With r²SCAN ΔSCF on r²SCAN+rVV10 geometries, we obtain for a surface W atom (bonded to 10 W, and to C and Al of the adsorbate; 0.1 Å above the adsorbate-free surface's top heavy atom) beside reacted AlMe2Cl (split into C2H6Al (on W) and Cl (on W)) on bare W(110) (coverage 0.88 per nm²) (remark: its lab check passed, but had no case like this; other products may be lower) a core-level W 4f7/2 binding energy (from the Fermi level, calibrated to one measured line) of 31.25 eV, a core-level W 4f7/2 binding-energy shift (relative to the substrate's own line) of -0.14 eV, an initial-state part of the W 4f7/2 shift (relative to the substrate's own line) of 0.03 eV and a final-state (screening) part of the W 4f7/2 shift (relative to the substrate's own line) of -0.17 eV.